DFT results

MS1 gives FeCsF6 [R-3] a formation energy of -2.2 eV per atom.
mBEEF gives Mn2BaNP [Cmcm] (under 2.5 GPa pressure) (remark: not the ground state; doubtful: the result may owe much to the strain of another method's geometry) a net magnetic moment μ of 1.0 μB/atom.
HSE03 gives Ru3Zr3Si2Ge [P-62c] (remark: doubtful: it includes the strain energy of another functional's geometry) a total energy with respect to the P-62m configuration with 50% unlike-atom pairs of -53.60 meV atom⁻¹.
GW (G₀W₀@PBEsol) gives AlInIr2Ti2Mg2 [P-4m2] (under biaxial strain of -0.5% in the (001) plane) a calculated Eg of 1.0 eV.
DFT-PBEsol gives ZnPd4La [P-6m2] a volume per atom of 18 Å3/atom.
rMS-RPBEl predicts that HfTi2Zn2Al2 [C2/m] (remark: doubtful: the average over energy may be far from the value at the Fermi level itself, and can even change the other way) has an electronic density of states near the Fermi level (within about 0.4 eV) of 0.718 states/eV per atom.
r²SCAN+D3(BJ) predicts that MgAs4O8 [P-1] has a formation energy of -1.4 eV per atom.
DFT (r2SCAN) predicts that V2Ti2HfN5 [R3m] has a formation energy of -1.6 eV per atom.